DFT results

formula, theory, remark, "Em(Co_i) along [112̄2̄], interstitial or interstitialcy [eV]"
Co diffusion along the (112̄3)[11̄00] symmetric tilt grain boundary in hcp Ru, DFT-r2SCAN, this method missed its lab check; may depend on the cell's width, 1.49